formula	symmetry	case	theory	remark	result
initially clean Si(100)-p(2×2) with buckled dimers after adsorption of 13.5 H atoms per nm²	-	1.18 nm² cell	RPBE//r2SCAN+rVV10	a rebuilt layer, which a real surface needn't reach; r2SCAN+rVV10 missed its lab check on level shifts	surface-modification-induced change in vacuum level relative to the electrostatic potential at the slab center -0.28 eV
gaseous Ru(CO)3	-	name: tricarbonylruthenium	B2GP-PLYP-D3(BJ)//ωB97X-D3(BJ)	-	singlet-to-triplet electronic energy change 0.63 eV
Si$_{2}$H$_{6}$ adsorption complex on hydroxylated m-HfO$_{2}$($\bar{1}$11) (2.3 terminal OH/nm², 2.3 bridging OH/nm², 2.3 H$_{2}$O/nm²)	-	coverage 0.76 per nm², intact	r2SCAN+rVV10	not checked against measurements	adsorption energy E$_{ads}$ (negative = exothermic) -0.53 eV
HF adsorbed at the a-Al$_{2}$O$_{3}$ surface with an F density of 7.2 per nm²	-	coverage 0.90 per nm², intact	RPBE-D3//r2SCAN+rVV10	not checked against measurements; one small patch, and a learned potential made the glass; the surface is metastable, as it has a lower form; at best metastable, as a reacted form is lower in r2SCAN+rVV10; a bond of the surface opens	adsorption energy E$_{ads}$ (negative = exothermic) -0.79 eV
β-Si$_{3}$N$_{4}$(0001) with a mixed termination of 6.0 NH$_{2}$ nm⁻² and 6.0 NH nm⁻²	-	etch step (*N)2ZrF2 + H2O(g) → (*N)ZrF2(OH) + *NH (H2O breaking the Zr-N back bond; once the site has reacted with 1 HF; Zr in place of the reacting Si atom; the site also has a dative bond to *NH; the site also has a dative bond to *NH2), 1.50 nm² cell	r2SCAN+rVV10	-	slab valence band maximum (VBM) including surface states, relative to vacuum, before reaction -4.74 eV; lowest unoccupied level of the slab relative to the vacuum level before reaction -0.93 eV; dipole change Δμ per cell along the outward surface normal (adsorbed-product state minus starting surface) -0.21 e Å
an extra Mo atom in amorphous La2O3	-	charge +1, Fermi level at mid-gap, mean over cells' lowest sites	DD-PBE0 on r2SCAN geometries	not checked against measurements; a learned potential made the glass; charge or spin leaves the guest in some cells; the glass settled further in some cells; this method may prefer other sites	solution energy relative to a free molybdenum atom -3.12 eV
bare bixbyite In2O3(111)	-	C atom (in C2H5S; bonded to 2 H, C and S) of reacted EtSH (split into C2H5S (on In) and H (on O)), coverage 0.56 per nm²	HSE06 ΔSCF on r2SCAN+rVV10 geometries	not checked against measurements; other products may be lower	core-level C 1s binding-energy shift (relative to C bonded to 2 H, C and S in gaseous EtSH) -1.04 eV
Ga-adatom-stabilized clean GaN(000$\bar{1}$)-(2×2) surface	-	reaction Ga(CH3)3(g) → Ga(CH3)2* + CH3* (dissociative adsorption; Ga(CH3)2 goes to the N rest atom and CH3 to the Ga adatom) at an adatom and the nearest rest atom (bare Ga and bare N), 1.05 nm² cell	RPBE//r2SCAN+rVV10	not checked against measurements	adsorption energy before reaction (negative if bound) -0.57 eV; reaction energy relative to the separated reactants -2.13 eV
amorphous SiO$_{2}$ slab bearing 4.1 OH per square nanometer of surface	-	band of the rock of SiH3 bonded to O (2 modes per cell) at the reacting site before the step O-H* + O-SiH3* → (O)2SiH2* + H2 (earlier: SiH3(NiPr2) binds at O-H and loses NiPr2 as HNiPr2), 1.5 nm² cell	r2SCAN+rVV10	such values missed their lab check in r2SCAN+rVV10; one small patch, and a learned potential made the glass; less sure, as it couples to atoms that were held	intensity-weighted average harmonic wavenumber 741 cm-1; harmonic vibrational frequency upon H-to-D isotopic substitution 557 cm-1
InGaZnO$_{4}$ in a low-density amorphous state at 5.53 g/cm³	-	O atom (bonded to 2 Ga; to 2 Ga and 1 Zn without the defect; 2.57 Å from the defect) at an O vacancy (charge +2; the missing O was bonded to 1 In, 2 Ga and 1 Zn; nearest metals In at 2.4 Å, Ga at 2.5 Å, Zn at 2.5 Å, Ga at 2.7 Å and Ga at 3.3 Å)	r2SCAN meta-GGA	such values missed their lab check; a learned potential made the glass; the sign means little, as η is near 1	nuclear quadrupole coupling constant C_Q of ¹⁷O 4.68 MHz; EFG tensor asymmetry 0.95
single gas-phase pair of neutral Cs atoms	-	lowest electronic state found, relative to the separate atoms	scalar-relativistic ωB97M-V	not checked against measurements	two-body interaction energy at 1.4 Å separation 98.75 eV; two-body interaction energy at 1.5 Å separation 73.70 eV; two-body interaction energy at 1.6 Å separation 55.34 eV; two-body interaction energy at 1.8 Å separation 29.87 eV; two-body interaction energy at 2 Å separation 16.36 eV; two-body interaction energy at 2.2 Å separation 8.995 eV
ZrO$_{2}$:(Ca,Mo) in the polar Pca2₁ phase, on 3.12% and 3.12% of cation sites respectively	-	stress-free, one quasi-random Zr30CaMoO64 cell	r2SCAN+rVV10	-	volume per cation site 33.99 Å^3; mean polar off-site displacement of the anion sublattice from fluorite 0.283 Å
wurtzite AlN(0001) film sandwiched between two Pt(110) electrodes under short-circuit boundary conditions	-	8 cation planes thick, fcc Pt strained to fit the film, abrupt single-domain model, planes counted from the interface that the polarization points away from	r2SCAN+rVV10	not checked against measurements; an electrode reconstructed	DOS at the Fermi level in cation layer 1 0.0092 per eV per cation; DOS at the Fermi level in cation layer 2 0.0013 per eV per cation; DOS at the Fermi level in cation layer 3 0.00015 per eV per cation; DOS at the Fermi level in cation layer 4 1.9e-05 per eV per cation; DOS at the Fermi level in cation layer 5 2.4e-05 per eV per cation; DOS at the Fermi level in cation layer 6 0.00014 per eV per cation
anatase TiO2 with 2 Er for Ti and 1 O vacancy in 12 formula units	-	lowest arrangement found, stress-free, space group P1, the ideal anatase cell's axes a ≤ b	r2SCAN+rVV10	not checked against measurements; the cell is polar, so this may be a frozen ferroelectric's response; includes local shifts around the defects	ionic polarization calculated from formal charges 1.5 μC cm⁻²
reaction cyclo[CCHCCHCH]* → CHCCHCHC* on N-terminated ε-TaN(10-11)	-	-	r2SCAN+rVV10//rev-vdW-DF2	not checked against measurements	ΔE$_{rxn}$ (species adsorbed separately) -0.28 eV
Pd at the coincidence interface of Cu(111) with bcc Ta(110)	-	one solute atom per 0.78 nm², matched at 14:10 surface cells, rotated by 10.2°, Ta strained by 3.1% and -2.7%	DFT (PBEsol)	not checked against measurements; an idealized interface, with no sites tried inside the Ta	minimum segregation energy over all sites, relative to a substitutional site in bulk Cu (negative if bound) -0.45 eV
one Y atom on free-standing monolayer 1H-NbS2 with two S vacancies, one in each face and as close as they can be	-	-	r2SCAN+rVV10 on rev-vdW-DF2 geometries	this method missed its lab check; noisy, as this method makes the sheet falsely magnetic; a lower state that displaces an atom of the sheet isn't counted	depth of the deepest binding site below the free-atom energy (positive if bound) 6.73 eV; most favorable site energy, adatom on the perfect sheet as reference 0.29 eV
monoclinic ZrO$_{2}$	-	hydrogen interstitial, in its lowest form at each charge	DD-r2SCAN	not checked against measurements	relaxation volume (charge state +1, electron reservoir at the VBM) -0.8 Å^3; relaxation volume in charge state +1 with the Fermi level at the conduction band minimum -0.5 Å^3; dE_f/dε_∥ ((001) biaxial strain, tension positive, charge state +1, E$_{F}$ = E$_{VBM}$) -31 meV/%; strain derivative of the defect formation energy under uniaxial tension along [100], charge state +1, Fermi level at the VBM 34 meV/%
aqueous conversion of [Ca(C3H2O4)(H2O)7] (square antiprismatic, singlet, ligand bound by 1 carboxyl O) to [Ca(C3H2O4)(H2O)6] (capped trigonal prismatic, singlet, ligand bound by 1 carboxyl O)	-	balanced by liquid water; ligand, in any protonation state: malonate	LC-ωPBE-D3(BJ)/SMD//B3LYP-D4 with no outer waters	not checked against measurements	standard Gibbs energy change at 25 °C -5.7 kJ/mol
cubic Rh	Fm$\bar{3}$m	isolated 0.76 nm thick (100) slab, 4 atomic layers, with 6.9 H atoms/nm² adsorbed in an ordered layer on the top face	r2SCAN meta-GGA	magnetic here, unlike the bulk, perhaps spuriously; functionals differ widely on its moments	maximum magnetic moment per atomic site 0.60 Bohr magnetons; algebraically smallest magnetic moment on any atom (largest moment defined as positive) 0.00 Bohr magnetons; summed site magnetic moments Σm_i per 9-atom cell 2.38 Bohr magnetons
gaseous TiCp	-	name: (cyclopentadienyl)titanium	r2SCAN-D4//ωB97X-D3(BJ)	the doublet is spin-contaminated, so the true gap may differ much; a ground state's spin is unsure	ΔE$_{elec}$ (doublet − quartet) 0.34 eV
LaCl3(10-10)	-	reaction LaH2* + Cl* + H2(g) → LaH3* + HCl(g) at a top La atom (originally bonded to 8 Cl), 1.96 nm² cell	ωB97M-V//r2SCAN+rVV10	not checked against measurements	ΔE$_{rxn}$ for the ligand-uptake step 2.23 eV
cleavage of the Si–O bond by HF in water for the Si(OSiH$_{3}$)F$_{2}$-OSiH$_{3}$ cluster model of SiO$_{2}$	-	6 further explicit waters, etchant at 1 mol/L, associative path	ωB97M-V/C-PCM//B3LYP-D4	this method missed its lab check	effective activation Gibbs energy at 25 °C (maximum rise above the lowest preceding minimum, reactants included) 61.4 kJ/mol; log10 k (Eyring, per bond, k in s⁻¹, 25 °C, 1 M etchant) 2.0
pair of neutral Ag and I atoms in vacuum	-	lowest electronic state found	scalar-relativistic r2SCAN	-	E(HOMO) at a distance of 2.4 Å -6.08 eV